1. hexagonal PbZr4C2Se (space group P-6m2, no. 187): MACE-MPA-0 (machine-learned potential) formation energy -0.94 eV per atom
2. CsK2Cu3C6 (space group C2/m): HSE06 hybrid DFT computed smallest direct gap 3.241 eV, reciprocal of the direction-averaged inverse hole effective mass 1.028 m_e
3. monoclinic PdTaTe4 (space group Cm, no. 8): r2SCAN+rVV10 min. Pd–1NN distance 2.713 Å, distance from Pd to its farthest first-shell neighbor 3.192 Å
4. triclinic C24H12Br6 (space group P-1, no. 2): rVV10 formation energy 0.01 eV per atom
5. CrHf2Pd (space group Fm-3m): LDA (VWN) (remark: doubtful) average band velocity magnitude at EF 2.377 10⁵ m/s
6. monoclinic Sr4GeSeI2 (space group P2/m, no. 10): r2SCAN+D3(BJ) computed smallest direct gap 0.278 eV
7. Fe2PtMnNi4 (space group P4/mmm): GGA-PBEsol (remark: doubtful) magnetocrystalline anisotropy energy E_MCA (positive favors an easy axis) -0.397 meV/atom, E_MCA/V (easy axis positive) -5.538 MJ/m³
8. orthorhombic CuCoIrTi (space group Pmmm, no. 47): MACE-MPA-0 (machine-learned potential) Voigt–Reuss–Hill shear modulus 94.59 GPa, Young's modulus E in the Hill approximation 248.0 GPa, polycrystalline Poisson's ratio ν (Hill average) 0.311, polycrystalline longitudinal elastic wave velocity vl 5.471 km s⁻¹, aggregate shear-wave velocity VS 2.866 km s⁻¹, θD^el 405.2 K
9. orthorhombic Ti4GeN2 (space group Cmcm, no. 63): GGA-PBEsol average volume per atom 12.1 Å^3/atom
10. orthorhombic Cu4Pd8Sc3Y (space group Immm, no. 71), uniaxial strain ∥ [001]: +1.5%, transverse dimensions constant: r2SCAN meta-GGA nearest-neighbor distance averaged over all atoms 2.742 Å, min. Cu–1NN distance 2.717 Å, distance from Cu to its farthest first-shell neighbor 3.001 Å
11. monoclinic C8H8I4 (space group P21/c, no. 14), at the lattice parameters of C8H8Br4: r2SCAN+rVV10+SOC CBM effective mass 1.30 m_e
12. tetragonal AgRaSH (space group P4/nmm, no. 129): GGA-PBEsol reciprocal of the direction-averaged inverse hole effective mass 0.733 m_e, Voigt–Reuss–Hill shear modulus 23.31 GPa, Young's modulus E in the Hill approximation 60.29 GPa, elastic modulus C11 90.49 GPa, elastic modulus C12 26.61 GPa
13. trigonal Mn2N (space group P-31m, no. 162), 120° spin structure: r2SCAN meta-GGA (remark: doubtful) average volume per atom 10.9 Å^3/atom
14. orthorhombic NbInF8 (space group Amm2, no. 38): TASK computed smallest direct gap 5.744 eV
15. rhombohedral SrB2PtO6 (space group R-3, no. 148): MACE-MPA-0 (machine-learned potential) average volume per atom 11.8 Å^3/atom
16. cubic In2Ir (space group Fm-3m, no. 225): BEEF-vdW average DOS within approximately ±0.2 eV of the Fermi level 0.511 states/eV per atom, average band velocity magnitude at EF 7.985 10⁵ m/s, Voigt–Reuss–Hill shear modulus 30.52 GPa, Young's modulus E in the Hill approximation 82.85 GPa, elastic modulus C11 135.4 GPa, elastic modulus C12 77.18 GPa